With DFT (r2SCAN), we obtain for the (112) surface plane of BaAl4 (I4/mmm) a meta-GGA (r2SCAN) adsorption energy for *O of -2.22 eV.
With DFT (r2SCAN), we obtain for the (110) surface plane of full-Heusler Co2MnSb a meta-GGA (r2SCAN) adsorption energy for *O of -0.55 eV, a meta-GGA (r2SCAN) adsorption energy for *N of -0.53 eV and a difference in adsorption energies (N minus O) at the r²SCAN level of 0.016 eV.
With DFT (r2SCAN), we obtain for the (01-15) surface plane of Fe3Co2 (R-3m) a meta-GGA (r2SCAN) adsorption energy for *O of -0.991 eV.
Calculations on AcAl12 (I4/mmm) with DFT (r2SCAN) yield a meta-GGA (r2SCAN) adsorption energy for *O of -2.032 eV.
Calculations on the (111) surface plane of Cu6CdO8 (Fm-3m) with DFT (r2SCAN) yield a meta-GGA (r2SCAN) adsorption energy for *O of 2.91 eV, a r2SCAN-calculated adsorption energy E_ads for OH of 0.74 eV and a r2SCAN adsorption energy of O relative to that of OH of 2.16 eV.
With DFT (r2SCAN), we obtain for the (311) surface plane of Heusler Fe2TiGa a meta-GGA (r2SCAN) adsorption energy for *O of -2.10 eV, a meta-GGA (r2SCAN) adsorption energy for *N of -1.87 eV and a difference in adsorption energies (N minus O) at the r²SCAN level of 0.232 eV.
Calculations on the (31-2) surface plane of Co3Ni8 (C2/m) with DFT (r2SCAN) yield a meta-GGA (r2SCAN) adsorption energy for *O of -0.206 eV.
With DFT (r2SCAN), we obtain for the (110) surface plane of Heusler Co2MnSi (Fm-3m) a meta-GGA (r2SCAN) adsorption energy for *O of -0.87 eV, a meta-GGA (r2SCAN) adsorption energy for *C of 1.75 eV and a difference in adsorption energies (C minus O) at the r²SCAN level of 2.619 eV.